First-principles data

Task: estimate the DFT-LDA result for CuAlSn₂O₆ [R3] (remark: doubtful).
Answer: density of states within about 0.2 eV of the Fermi level 0.153 states/eV per atom

Q: What does GGA-PBEsol give for Nb₃C₂ [P6₃/mmc]?
A: The density of states within about 0.2 eV of the Fermi level is 0.660 states/eV per atom.